With r2SCAN, we obtain for HfMgAs2 (space group P-3m1) a mean atomic volume of 21 Å3/atom. With HSE06, we obtain for Be4B6O13 (space group I-43m) a calculated lowest direct bandgap of 8.61 eV, a crystal density of 3.04 g cm⁻³ and a decomposition energy (negative if stable) of 47 meV atom⁻¹. With r²SCAN+rVV10, we obtain for a neutral Te vacancy defect (Vac_Te) in CuLu2CsTeSe3 (space group Cmc21) (Te-rich chemical potentials) a defect formation enthalpy ΔH_f of 3.0 eV. Calculations on Zr10In7N15 (space group P-3m1) with PBEsol yield a decomposition energy (negative if stable) of 46 meV atom⁻¹. With r2SCAN, we obtain for sillimanite (Al2SiO5) a compression modulus of 174 GPa. When it is measured, the bulk modulus is 171 GPa (sillimanite, 300 K). Calculations on Al2AuAgCu2Ni (space group P4/nmm) with r2SCAN yield a calculated band gap of 0.0 eV. With r2SCAN, we obtain for Co2Fe3B3(211) (space group I-42m) a surface energy per unit area of 2.6 J m⁻². With r2SCAN, we obtain for Al6Ga3Hg4Pd3Ir8 (space group Pmm2) a total magnetic moment per atom of 0.0 μ_B/atom. With r2SCAN, we obtain for Be3ZnTe4 (space group I-42m) a shear modulus G of 37 GPa and a Young modulus of 91 GPa. Calculations on BaSi4O9 (space group C2/m) with r2SCAN yield a mean atomic volume of 15 Å3/atom. With r2SCAN, we obtain for Dy2Pt2O7 (space group Fd-3m) a mean atomic volume of 12 Å3/atom. Calculations on ordered Hg0.125Zn0.875S (space group P3m1) with r²SCAN+rVV10 yield a total magnetic moment per atom of 0.0 μ_B/atom. With r2SCAN, we obtain for the (021) surface of Rh7CuGe8 (space group Pm) a r2SCAN-calculated energy of nondissociative adsorption of H2 of -0.18 eV. Calculations on LaCuI4 (space group P4/nbm) with r²SCAN+D4 yield a formation energy per atom of -1.2 eV/atom. With r2SCAN, we obtain for Ti4Au2N3 (space group R-3m) a mean atomic volume of 12 Å3/atom. Calculations on Hf26N35(20-1) (space group C2/m) with r2SCAN yield a surface energy per unit area of 1.3 J m⁻². Calculations on NaZnSiO5B (space group I4) with r2SCAN yield a total magnetic moment per atom of 0.0 μ_B/atom. Calculations on Sr2KSi2PN6 (space group P21/c) with r2SCAN yield a formation energy per atom of -1.2 eV/atom. With r²SCANh, we obtain for CaSeO3 (space group P21/c) a mean atomic volume of 14 Å3/atom. With r2SCAN, we obtain for Sr3Ga3Ge2TaO14 (space group P321) a crystal density of 5.42 g cm⁻³, a decomposition energy (negative if stable) of -19 meV atom⁻¹ and an atomisation energy per atom of 5.58 eV/atom. Calculations on CaB3N4H (space group P21/c) with r2SCAN yield a compression modulus of 83 GPa. Calculations on SnHf4PbN3 (space group R3m) with r2SCAN yield a crystal density of 11.98 g cm⁻³, a decomposition energy (negative if stable) of 108 meV atom⁻¹, an atomisation energy per atom of 6.36 eV/atom and a density of states at the Fermi level of 0.31 per eV per atom. With r2SCAN, we obtain for Al7ScO12 (space group Pc) a compression modulus of 238 GPa. With RPBE, we obtain for SnAlPt8Ge6(011) (space group Pm) a RPBE ΔE_ads(*O) of 0.94 eV, a CO adsorption energy using the revised PBE functional of Hammer, Hansen and Nørskov of -0.63 eV and a RPBE adsorption energy difference ΔE_O − ΔE_CO of 1.57 eV.